Relaxed structures from a DFT study of the ligand transfer F* + SiCl(CH3)3 → Cl* + SiF(CH3)3, which hands Cl to a top Zr atom (originally bonded to 6 F) on β-ZrF4(100)

They can include metastable forms and reference structures, such as a clean host or a free molecule. Learned potentials proposed many of the starting structures, and made any amorphous part.

A slab (C3ClF128H9SiZr32), relaxed in r2SCAN+rVV10 with the first 54 atoms held:
174
Lattice="12.5928 0 0 3.1541 12.1914 0 0 0 30" pbc="T T F"
F 8.293 0.229 6.013
F 3.203 1.425 6
F 3.574 6.325 6.014
F 11.076 7.521 6
F 10.513 4.226 6.604
F 6.764 6.041 6.618
F 5.794 10.322 6.604
F 14.638 12.137 6.617
F 1.495 4.386 6.896
F 9.369 10.482 6.896
F 5.878 0.895 7.079
F 13.751 6.991 7.079
F 4.005 3.724 7.285
F 11.879 9.819 7.285
Zr 4.113 1.719 7.613
Zr 2.83 5.574 7.57
Zr 11.987 7.815 7.613
Zr 10.704 11.67 7.57
F 10.845 2.102 8.087
F 6.126 8.197 8.088
F 8.74 5.354 8.188
F 4.021 11.45 8.188
F 11.486 5.972 8.32
F 6.767 12.068 8.32
F 4.787 5.819 8.4
F 12.66 11.915 8.4
Zr 11.532 0.152 8.48
Zr 10.416 4.125 8.471
Zr 6.812 6.248 8.48
Zr 5.697 10.221 8.471
F 7.436 0.999 9.049
F 2.662 2.151 9
F 2.717 7.094 9.049
F 10.536 8.247 9.001
F 0.376 1.393 9.327
F 5.309 2.244 9.284
F 8.855 3.015 9.265
F 12.305 3.808 9.312
F 6.688 4.335 9.289
F 8.249 7.488 9.327
F 13.182 8.34 9.285
F 4.135 9.111 9.265
F 7.586 9.904 9.312
F 14.561 10.431 9.289
F 2.225 4.56 9.396
F 10.1 10.656 9.396
F 10.72 0.757 10.428
Zr 7.088 2.545 10.386
Zr 1.327 2.974 10.4
F 10.132 5.055 10.414
F 6.001 6.853 10.428
Zr 2.369 8.641 10.386
Zr 9.201 9.069 10.4
F 5.413 11.15 10.414
F 6.209 0.959 11.449
F 14.085 7.045 11.438
F 9.704 7.286 11.448
F 1.833 1.195 11.451
F 8.642 1.645 11.489
F 3.093 3.347 11.498
F 8.029 4.054 11.459
F 13.4 4.639 11.549
F 3.921 7.739 11.485
F 10.965 9.429 11.489
F 3.31 10.154 11.459
F 8.662 10.743 11.532
F 12.281 2.461 11.567
F 5.621 3.475 11.557
F 7.562 8.556 11.561
F 13.5 9.572 11.555
Zr 9.381 5.389 12.343
Zr 4.661 11.488 12.347
F 12.212 0.1 12.367
Zr 10.609 1.464 12.368
F 10.29 3.485 12.393
F 7.493 6.193 12.366
Zr 5.885 7.562 12.368
F 5.573 9.587 12.385
F 12.964 11.781 12.74
F 5.093 5.682 12.755
F 11.391 5.68 12.773
F 6.664 11.784 12.779
F 12.475 7.883 13.138
F 10.56 11.265 13.1
F 4.611 1.787 13.171
Zr 4.301 3.815 13.176
F 2.693 5.185 13.153
Zr 13.404 5.995 13.158
Zr 12.174 9.913 13.168
Zr 8.679 12.075 13.156
F 1.494 0.659 13.976
F 6.91 1.227 13.991
F 9.291 1.776 13.975
F 2.653 2.848 14.041
F 8.612 4.33 14.02
F 9.387 6.748 13.961
F 2.179 7.378 13.962
F 4.572 7.89 13.968
F 8.374 10.135 14.027
F 3.897 10.432 14.017
F 11.802 1.858 14.099
F 6.234 3.637 14.061
F 13.074 4.056 14.051
F 7.089 7.966 14.071
F 10.546 8.93 14.053
F 14.08 9.758 14.082
F 4.857 0.17 15.099
Zr 0.972 2.324 15.149
Zr 7.816 2.71 15.114
F 4.189 4.594 15.117
F 12.748 6.306 15.099
Zr 8.854 8.399 15.132
Zr 3.099 8.834 15.132
F 12.01 10.727 15.088
F 9.617 3.188 16.067
F 4.885 9.24 16.104
F 8.255 0.967 16.249
F 2.633 1.491 16.215
F 6.043 2.202 16.192
F 8.069 6.753 16.188
F 3.504 7.027 16.18
F 10.475 7.544 16.237
F 13.941 8.32 16.234
F 0.277 0.682 16.299
F 1.897 3.916 16.251
F 9.754 9.99 16.253
F 12.192 3.042 16.505
F 7.406 4.202 16.533
F 7.448 9.139 16.459
F 2.691 10.365 16.494
Zr 4.494 1.105 17.041
Zr 3.359 5.142 17.05
Zr 12.375 7.217 17.047
Zr 11.227 11.224 17.046
F 11.488 5.344 17.116
F 5.418 5.708 17.19
F 6.724 11.456 17.153
F 13.286 11.643 17.154
F 4.109 3.204 17.378
F 14.098 6.066 17.44
F 11.948 9.275 17.354
F 9.367 12.156 17.416
Zr 10.627 3.571 17.899
Zr 7.33 5.735 17.904
Zr 5.996 9.568 17.933
Zr 15.187 11.869 17.939
F 11.098 1.503 18.172
F 9.291 5.329 18.197
F 4.475 11.021 18.168
F 7.055 7.646 18.447
F 8.99 2.887 18.638
F 4.601 8.438 18.596
F 4.295 1.111 18.92
F 3.492 5.25 18.921
F 12.162 7.183 18.915
F 11.321 11.324 18.918
F 0.669 0.984 19.25
F 11.677 3.88 19.453
F 6.83 4.952 19.537
F 6.891 10.113 19.51
Cl 14.481 10.66 19.822
H 2.916 2.828 20.016
H 1.412 3.757 20.234
C 2.039 2.966 20.65
H 6.194 12.061 20.838
Si 1.106 1.394 20.856
H 11.425 2.263 21.257
H 4.725 11.22 21.36
C 5.278 12.159 21.421
H 2.4 3.313 21.622
C 12.096 1.563 21.755
H 11.588 0.605 21.869
H 2.407 0.116 22.467
H 12.294 1.956 22.756

A slab (C3ClF128H9SiZr32), relaxed in r2SCAN+rVV10 with the first 54 atoms held:
174
Lattice="12.5928 0 0 3.1541 12.1914 0 0 0 30" pbc="T T F"
F 8.293 0.229 6.013
F 3.203 1.425 6
F 3.574 6.325 6.014
F 11.076 7.521 6
F 10.513 4.226 6.604
F 6.764 6.041 6.618
F 5.794 10.322 6.604
F 14.638 12.137 6.617
F 1.495 4.386 6.896
F 9.369 10.482 6.896
F 5.878 0.895 7.079
F 13.751 6.991 7.079
F 4.005 3.724 7.285
F 11.879 9.819 7.285
Zr 4.113 1.719 7.613
Zr 2.83 5.574 7.57
Zr 11.987 7.815 7.613
Zr 10.704 11.67 7.57
F 10.845 2.102 8.087
F 6.126 8.197 8.088
F 8.74 5.354 8.188
F 4.021 11.45 8.188
F 11.486 5.972 8.32
F 6.767 12.068 8.32
F 4.787 5.819 8.4
F 12.66 11.915 8.4
Zr 11.532 0.152 8.48
Zr 10.416 4.125 8.471
Zr 6.812 6.248 8.48
Zr 5.697 10.221 8.471
F 7.436 0.999 9.049
F 2.662 2.151 9
F 2.717 7.094 9.049
F 10.536 8.247 9.001
F 0.376 1.393 9.327
F 5.309 2.244 9.284
F 8.855 3.015 9.265
F 12.305 3.808 9.312
F 6.688 4.335 9.289
F 8.249 7.488 9.327
F 13.182 8.34 9.285
F 4.135 9.111 9.265
F 7.586 9.904 9.312
F 14.561 10.431 9.289
F 2.225 4.56 9.396
F 10.1 10.656 9.396
F 10.72 0.757 10.428
Zr 7.088 2.545 10.386
Zr 1.327 2.974 10.4
F 10.132 5.055 10.414
F 6.001 6.853 10.428
Zr 2.369 8.641 10.386
Zr 9.201 9.069 10.4
F 5.413 11.15 10.414
F 6.196 0.958 11.444
F 1.831 1.195 11.436
F 14.09 7.05 11.444
F 9.708 7.283 11.448
F 8.635 1.644 11.503
F 12.273 2.461 11.548
F 3.102 3.344 11.485
F 8.025 4.053 11.474
F 3.924 7.739 11.483
F 10.961 9.437 11.495
F 13.494 9.587 11.543
F 3.308 10.15 11.463
F 8.668 10.742 11.532
F 5.619 3.469 11.554
F 13.403 4.635 11.56
F 7.569 8.551 11.567
Zr 9.386 5.391 12.347
Zr 4.66 11.486 12.341
F 12.204 0.096 12.37
Zr 10.609 1.468 12.366
F 10.284 3.488 12.378
F 7.498 6.191 12.378
Zr 5.887 7.563 12.371
F 5.577 9.584 12.374
F 5.101 5.682 12.753
F 11.392 5.681 12.776
F 6.67 11.78 12.769
F 12.952 11.795 12.761
F 2.705 5.203 13.124
F 12.482 7.885 13.124
F 10.556 11.255 13.138
F 4.606 1.789 13.2
Zr 4.294 3.82 13.166
Zr 13.408 6 13.169
Zr 12.185 9.911 13.168
Zr 8.676 12.072 13.155
F 1.51 0.679 13.926
F 6.923 1.253 13.934
F 9.324 1.814 14.017
F 11.819 1.921 14.041
F 2.629 2.873 14.002
F 6.237 3.655 14.044
F 9.391 6.749 13.966
F 2.165 7.363 14.005
F 4.566 7.889 13.964
F 8.371 10.113 14.012
F 3.931 10.437 14.025
F 13.083 4.097 14.08
F 8.656 4.322 14.067
F 7.086 7.962 14.085
F 10.558 8.912 14.052
F 14.109 9.749 14.055
F 4.893 0.129 15.103
Zr 0.982 2.311 15.132
Zr 7.784 2.704 15.097
F 4.172 4.592 15.113
F 12.703 6.338 15.113
Zr 8.865 8.411 15.129
F 12.044 10.676 15.097
Zr 3.115 8.846 15.152
F 12.757 0.67 16.101
F 2.653 1.455 16.124
F 4.912 9.202 16.123
F 8.226 0.931 16.195
F 6.032 2.169 16.171
F 8.082 6.739 16.175
F 3.479 7.018 16.189
F 9.79 9.981 16.236
F 9.456 3.127 16.316
F 1.871 3.887 16.266
F 10.477 7.533 16.266
F 13.934 8.353 16.255
F 12.129 3.063 16.461
F 7.295 4.227 16.469
F 7.475 9.138 16.489
F 2.735 10.373 16.479
Zr 11.272 11.226 17.045
Zr 4.481 1.081 17.059
Zr 3.333 5.121 17.052
Zr 12.385 7.248 17.053
F 13.302 11.64 17.136
F 11.516 5.326 17.168
F 5.384 5.749 17.209
F 6.677 11.46 17.211
F 4.101 3.187 17.339
F 14.082 6.063 17.431
F 11.943 9.277 17.422
F 9.379 12.126 17.401
Zr 7.298 5.743 17.847
Zr 10.732 3.579 17.912
Zr 15.281 11.954 17.932
Zr 6.013 9.526 17.978
F 10.92 1.548 18.115
F 9.237 5.137 18.142
F 4.417 10.817 18.264
F 7.199 7.623 18.487
F 4.73 8.24 18.586
F 4.474 1.152 18.933
Cl 1.042 1.415 18.928
F 3.459 5.187 18.922
F 12.153 7.163 18.919
F 11.369 11.433 18.923
F 9.036 2.855 19.164
F 6.836 4.847 19.45
F 6.906 10.076 19.548
F 14.57 11.111 19.463
F 11.522 3.943 19.581
H 6.905 0.982 20.143
H 6.291 2.611 20.486
H 9.85 0.285 20.672
C 7.005 1.849 20.797
Si 8.733 2.477 20.816
H 11.016 1.568 21.059
C 9.999 1.208 21.233
H 8.276 4.834 21.418
H 10.003 4.444 21.585
C 8.989 4.067 21.719
H 6.722 1.523 21.802
H 9.918 0.962 22.296
H 8.844 3.887 22.788
